[DFT (r2SCAN)] Ag8 Sc1 (I4/mmm), neutral antisite Sc on the Ag sublattice (next to 11 Ag and 1 Sc), 27-atom simulation cell, Ag-rich chemical potentials: formation energy E_f = 0.0 eV